Formula & Symmetry & System & Method & Result \\
\hline
Na4CdSi2Se6 & C2, no. 5 & - & r2SCAN+SOC & spin splitting of the valence band 26 meV; conduction-band spin splitting 0.00 meV \\
CsK2Mg3H9 (cesium potassium magnesium hydride) & R-3m, no. 166 & - & r2SCAN & average volume of cesium atoms by Bader partitioning 33.2 Å3; average volume of potassium atoms by Bader partitioning 22.2 Å3; average volume of magnesium atoms by Bader partitioning 5.9 Å3; average volume of hydrogen atoms by Bader partitioning 14.5 Å3 \\
intermetallic La4Rh2Pd & I-42d, no. 122 & - & r2SCAN & R(450 nm) 50 %; R(550 nm) 52 %; R(633 nm) 53 %; R(650 nm) 54 % \\
intermetallic MgFe2Al10 & Cmcm, no. 63 & - & r2SCAN & DOS at the Fermi level 0.26 per eV per atom \\
CrFeP2 & Pmn21 & - & r2SCAN & Cr 3d projected DOS at the Fermi level (states/eV per Cr atom) 0.42; Fe 3d projected DOS at the Fermi level (states/eV per Fe atom) 0.63; P 3p projected DOS at the Fermi level (states/eV per P atom) 0.089 \\
Hf5Ni2Ir & I4/mcm & - & r2SCAN & plasma frequency 2.05 eV; Fermi-surface rms average of v_F 1.80 ×10⁵ m/s; bulk resistivity × electron mean free path 23.0 ×10⁻¹⁶ Ω m²; lowest Drude plasma frequency 1.55 eV; largest intraband plasma frequency 2.26 eV; ρλ along the most favorable axis 19.5 ×10⁻¹⁶ Ω m² \\
intermetallic NbRuPtGa & I-4m2, no. 119 & 99Ru Mössbauer spectrum & r2SCAN & Ru isomer shift relative to Ru metal -0.38 mm/s; signed quadrupole coupling constant (QCC) of Ru -0.19 mm/s; electric field gradient (EFG) V_zz at ruthenium nuclei -2.40 ×10²¹ V/m²; η_Q(Ru) 0.00 \\
C12H10CoKN10 & C2/c, no. 15 & - & r2SCAN+SOC & spin splitting of the valence band 0.00 meV; α (VB spin splitting) 0.00 eV Å; conduction-band spin splitting 0.00 meV; spin-splitting coefficient α_CB 0.00 eV Å \\
KCu2H3P2O8F2 & C2/m, no. 12 & - & r2SCAN & electron effective mass along b 22 m₀; effective electron mass at 7° to the a direction 47 m₀ \\
SrGe2F11 & Ima2, no. 46 & - & r2SCAN & calculated bandgap 1.03 eV \\
RbTl2InBr4 (rubidium thallium indium bromide) & P2/m, no. 10 & - & r2SCAN+rVV10 & calculated bandgap 2.09 eV \\
Y2MgZrN (yttrium magnesium zirconium nitride) & P4/mmm, no. 123 & - & r2SCAN & calculated bandgap 0.00 eV \\
SrGa2Ge2 (strontium gallium germanide) & P-3m1, no. 164 & - & r2SCAN & calculated density 5.33 g/cm^3 \\
intermetallic Cr2RhPt & Pmm2, no. 25 & - & r2SCAN & Cr 3d projected DOS at the Fermi level (states/eV per Cr atom) 0.74; Rh 4d projected DOS at the Fermi level (states/eV per Rh atom) 0.56; Pt 5d projected DOS at the Fermi level (states/eV per Pt atom) 0.41 \\
K3YBi2Te6 (potassium yttrium bismuth telluride) & C2/m, no. 12 & - & HSE06 & calculated bandgap 2.28 eV \\
SrHAt & P4/nmm, no. 129 & - & r2SCAN+rVV10 & electron DOS effective mass 0.70 m₀; effective density of states at the conduction band edge at 300 K 1.5e+19 cm⁻³; ΔE to next CB 0.00 eV; valence-band hole effective mass 0.62 m₀; hole density-of-states effective mass 0.80 m₀; effective density of states at the valence band edge at 300 K 1.8e+19 cm⁻³ \\